Simulation summary

The recoil ejection of RuCl from the surface of initially clean Ru(0001) with 7.9 Cl atoms added per nm² (kick along the outward normal to the group fragment of 1 Ru and 1 Cl as a whole with ligands that it shared with its neighbours, which has 9 Ru-Ru, 2 Ru-Cl and 2 Cl-Ru bonds to the surface and whose Ru lies 2.09 Å below the highest atom, 0.76 nm² cell at 0 K, one trajectory after a recoil of 10.08 eV) was studied in r2SCAN molecular dynamics, where its magnetic moment within the fragment of 1 Ru and 1 Cl's atomic spheres (at 14.89 fs) equals 0.00 μB, its magnetic moment within the fragment of 1 Ru and 1 Cl's atomic spheres (at 29.95 fs) equals 0.00 μB, its magnetic moment within the fragment of 1 Ru and 1 Cl's atomic spheres (at 46.34 fs) equals 0.97 μB, its magnetic moment within the fragment of 1 Ru and 1 Cl's atomic spheres (at 64.26 fs) equals 2.87 μB, its magnetic moment within the fragment of 1 Ru and 1 Cl's atomic spheres (at 82.29 fs) equals 3.25 μB and its magnetic moment within the fragment of 1 Ru and 1 Cl's atomic spheres (at 105.19 fs) equals 3.39 μB.